DFT results

PBE run on Ta2Ga3 [P4/m], (100) surface, 16.0 Å film finished: near-Fermi-level density of states (DOS, window half-width ≈ 0.2 eV) = 0.506 states/eV per atom
HSE06 run on ordered In₀.₅Ga₀.₅Te, two-dimensional crystal finished: calculated band gap Eg = 2.1 eV
PBEsol run on orthorhombic CeMo₂CSi₂ [Cmmm, orthorhombic], La on the Ce site (La_Ce), biaxially strained by +1% in the ordered crystal's own (110) plane, 1 out of 4 finished: near-Fermi-level density of states (DOS, window half-width ≈ 0.4 eV) = 0.864 states/eV per atom
BLYP run on tetragonal ordered Ga₀.₅Al₀.₅N(110) surface [P4/mmm, tetragonal], film thickness 18.6 Å (remark: doubtful: it includes the strain energy of another functional's geometry) finished: specific surface energy = 0.5 J/m2